Calculated properties

| crystal | case | functional | remark | result |
|---|---|---|---|---|
| Rh(C5H7O2)3 adsorbed on H-modified Rh(211) (10.1 H adatoms per nm²) | 1.78 nm² cell, acac: acetylacetonate | r²SCAN+rVV10//rev-vdW-DF2 | the same calculation in rev-vdW-DF2 missed its lab check on clean surfaces; the slab's lower magnetic state isn't used | surface binding energy of the adsorbate, E$_b$ (negative if bound) -2.85 eV; ΔΔE_ads vs. clean surface (positive = weaker binding) 0.63 eV |
| MeOH adsorbed on GaAs(100)-(2×2), ending in As dimers with one H each | non-dissociative adsorption, θ = 0.78 nm⁻² | ωB97M-V//r²SCAN+rVV10 | not checked against measurements | adsorption energy, negative when adsorption is favourable -0.44 eV |